1. intermetallic MgSrAu2Zn2 (P-3m1): PET-OMat-S (machine-learned potential) ΔH_f -0.55 eV atom⁻¹
2. Mo2SSe2Te (Pm): DFT (LDA) ΔH_f -0.71 eV atom⁻¹